AgSn2 [C2/m] by DFT-LDA => average DOS within approximately ±0.2 eV of the Fermi level 0.390 states/eV per atom
Sc2RhAu [P4/mmm] by r2SCAN+rVV10 => average DOS within approximately ±0.2 eV of the Fermi level 0.626 states/eV per atom, mean carrier speed at the Fermi energy 5.201 10⁵ m/s
Au2AgPd2Sn [P-4m2], constrained to the Au2AgIn2Sn lattice by HSE06 hybrid DFT => average DOS within approximately ±0.2 eV of the Fermi level 0.352 states/eV per atom
Heusler Co2MnSb [Fm-3m] by r2SCAN meta-GGA => average DOS within approximately ±0.2 eV of the Fermi level 0.195 states/eV per atom, mean carrier speed at the Fermi energy 8.205 10⁵ m/s, electron spin polarization in an energy window around EF 99.78 %, largest atomic spin magnetic moment 3.667 μ_B
BaMgPd2Zn2 [P-3m1] by DFT (PBEsol) => average DOS within approximately ±0.2 eV of the Fermi level 0.420 states/eV per atom
Ta2Ru3C2N3 [P3m1] by DFT (PBEsol) => average DOS within approximately ±0.2 eV of the Fermi level 0.496 states/eV per atom
Ba2MoCuN [P4/mmm] by HSE06 hybrid DFT => average DOS within approximately ±0.2 eV of the Fermi level 0.257 states/eV per atom, electron spin polarization in an energy window around EF 16.89 %, largest atomic spin magnetic moment 1.964 μ_B
Ta4Mo3 [R-3m] by DFT (PBEsol) => average DOS within approximately ±0.2 eV of the Fermi level 0.700 states/eV per atom, Hill shear modulus 84.85 GPa, VRH-averaged elastic modulus E 227.7 GPa, single-crystal elastic constant C11 340.4 GPa, single-crystal elastic constant C12 192.0 GPa, single-crystal elastic constant C13 186.9 GPa
LaAu2ZnSi [I-4m2], constrained to the LaAu2ZnAl lattice by MS-B86bl => average DOS within approximately ±0.2 eV of the Fermi level 0.464 states/eV per atom
ordered EuFe2As0.5P1.5 [Amm2] by DFT (PBEsol) (remark: doubtful) => average DOS within approximately ±0.2 eV of the Fermi level 0.895 states/eV per atom
La4PdAg3 [P4/mmm] by r2SCAN+SOC => average DOS within approximately ±0.2 eV of the Fermi level 0.919 states/eV per atom
MgZr2N [R3m] by DFT-LDA => average DOS within approximately ±0.2 eV of the Fermi level 0.722 states/eV per atom, mean carrier speed at the Fermi energy 3.157 10⁵ m/s
AgZrZnSn [Pmmm], constrained to the MgZrZnSn lattice by BLYP => average DOS within approximately ±0.2 eV of the Fermi level 0.380 states/eV per atom, mean carrier speed at the Fermi energy 5.947 10⁵ m/s
BaZn5 [P6/mmm] by HSE06 hybrid DFT => average DOS within approximately ±0.2 eV of the Fermi level 0.434 states/eV per atom
CdMgPt2Al [I-4m2] by DFT-LDA => average DOS within approximately ±0.2 eV of the Fermi level 0.226 states/eV per atom
La2ZnSi [Fm-3m] by WC => average DOS within approximately ±0.2 eV of the Fermi level 0.703 states/eV per atom, mean carrier speed at the Fermi energy 3.605 10⁵ m/s
MoCu6Al [P4/mmm] by HSE06 hybrid DFT => average DOS within approximately ±0.2 eV of the Fermi level 0.227 states/eV per atom
Hf2CS [R3m] by r2SCAN meta-GGA => average DOS within approximately ±0.2 eV of the Fermi level 0.103 states/eV per atom, directionally averaged bare plasma frequency 1.588 eV, basal-plane Drude plasma energy ħω_p 1.729 eV, ρ × λ (directional average) 88.49 10⁻¹⁶ Ω m², ab-plane ρ × λ 74.94 10⁻¹⁶ Ω m², structural energy difference relative to the P63/mmc form 19.21 meV atom⁻¹
RuNi2Cu [P-6m2], biaxial ε∥ = +1%, (11-20) plane by DFT (PBEsol) => average DOS within approximately ±0.2 eV of the Fermi level 1.094 states/eV per atom, mean carrier speed at the Fermi energy 3.153 10⁵ m/s, elastic strain energy 2.964 meV atom⁻¹, ⟨σ∥⟩ (tension positive) 3.980 GPa
TiRu4Al3 [P4/mmm] by SCAN => average DOS within approximately ±0.2 eV of the Fermi level 0.657 states/eV per atom
Ag2CuIn [P4/mmm] by HSE06 hybrid DFT => average DOS within approximately ±0.2 eV of the Fermi level 0.228 states/eV per atom, mean carrier speed at the Fermi energy 14.35 10⁵ m/s
V2PdAuS4 [P-3m1] by HSE06 hybrid DFT => average DOS within approximately ±0.2 eV of the Fermi level 0.216 states/eV per atom
AlMoSiN [P63mc] by MS2 => average DOS within approximately ±0.2 eV of the Fermi level 0.475 states/eV per atom
Ta3HfW2 [P4/mmm] by HSE12 => average DOS within approximately ±0.2 eV of the Fermi level 0.756 states/eV per atom